Simulation summary

CH$_3$CHOH on Ir(111) with 2.9 preadsorbed PF$_3$ per nm², A = 1.03 nm² by rev-vdW-DF2 -> minimum adsorbate–surface C–Ir distance 2.10 Å, minimum adsorbate–surface O–Ir distance 2.27 Å, length of the C–H bond in the adsorbed state 1.10 Å, intra-adsorbate C–C bond length 1.51 Å, length of the C–O bond in the adsorbed state 1.49 Å, length of the O–H bond in the adsorbed state 0.98 Å